{"formula": "water-solvated [Sn(NO3)(OH)3(H2O)2] complex", "case": "octahedral, singlet, ligand bound by 1 O; ligand, in any protonation state: nitrate", "xc": "ωB97M-V/SMD//B3LYP-D4 with no outer waters", "Sn–O(ligand) Wiberg bond index": 0.35, "Sn–OH Wiberg bond index (min)": 0.63, "largest Sn–hydroxide Wiberg bond order": 0.65, "min. Sn–O(aqua) Wiberg bond order (WBO)": 0.29, "largest Sn–water Wiberg bond order": 0.30}